Simulation summary

With r2SCAN, we obtain for the (110) surface of Na3Au2Bi3 (Cmcm) a surface formation energy of 0.34 J/m².

With r2SCAN, we obtain for the (100) surface of Cu₉Al₂₇As₁₈TeSe₁₇ (Pmm2, no. 25) (remark: may be polar) a surface formation energy of 0.72 J/m².

With G0W0 from r2SCAN (with r2SCAN's spin-orbit coupling added), we obtain for monoclinic gallium(III) selenide a smallest direct bandgap in single-shot GW (G₀W₀) with spin–orbit effects of 2.44 eV and a theoretical ΔEg (direct minus fundamental, SOC-corrected G0W0) of 0.00 eV.

Calculations on BaMgPF (P4/nmm, no. 129) with PBE0 yield a heat of formation of -2.23 eV/atom.

With r2SCAN, we obtain for HfZr15O32 (P1) a bulk modulus B0 of 190 GPa.

Calculations on As in dilute solid solution in ordered TiGe₀.₂₅Si₀.₇₅ (P2₁/m, no. 11) with r2SCAN yield an As solution enthalpy of -0.15 eV, a solution energy of As at the solubility limit of 0.65 eV and a change in crystal volume on incorporating a single arsenic impurity of -0.3 Å^3.

Calculations on In5Pb (Cmmm) with r2SCAN yield a shear modulus of 4 GPa and an elastic modulus (E) of 12 GPa.

Calculations on weberite-type La₃TaO₇ (Cmcm, no. 63) with the study of doping limits (r2SCAN, against HSE06's band edges) yield an E_CBM − E_pin for n-type doping of 0.36 eV and a VBM-referenced Fermi energy at the hole-doping limit of 1.37 eV.

With r2SCAN+rVV10, we obtain for Hg₃In₂Se₆ (R3, no. 146) a density of 6.82 g/cc, an E_compound − E_competing phases of 22 meV atom⁻¹ and a cohesive energy per atom of 2.58 eV/atom.

Calculations on MgTiPt₂ (Fm3̄m, no. 225) with r2SCAN+rVV10 yield a V/N of 15.5 Å³ per atom.

Calculations on YCuTe₂ (P2/m, no. 10) with the study of doping limits (r2SCAN+rVV10, against HSE06's band edges) yield an E_CBM − E_pin for n-type doping of 0.44 eV and a VBM-referenced Fermi energy at the hole-doping limit of -0.34 eV.

With r2SCAN, we obtain for the (010) surface of BeGeN2 (Pna21) a surface formation energy of 2.13 J/m².

With r2SCAN, we obtain for Ta₁₁O₂ (P1, no. 1) a shear modulus of 79 GPa and an elastic modulus (E) of 213 GPa.

With r2SCAN+rVV10, we obtain for Bi₈CdSnGe₆Se₂₀ (P3m1, no. 156) (without spin polarization) a V/N of 26.2 Å³ per atom.

Calculations on Zr2CoSi2 (C2/m) with r2SCAN yield an E_form of the lowest-energy stoichiometric antisite pair of 2.17 eV.

Calculations on Cs₂Se₂ (Pbam, no. 55) with r2SCAN+rVV10 yield a shear modulus of 10 GPa and an elastic modulus (E) of 26 GPa.